Calculated properties

Within rMS-RPBEl, ErAuCu4 [F-43m, #216] is found to have a density of states within about 0.2 eV of the Fermi level of 0.950 states/eV per atom, a spin polarisation near the Fermi level of -39.13 % and a largest spin moment on one atom of 2.726 μB. Within HSE, ZrTi5W2Zn4 [I4/mmm] is found to have a density of states within about 0.4 eV of the Fermi level of 0.635 states/eV per atom.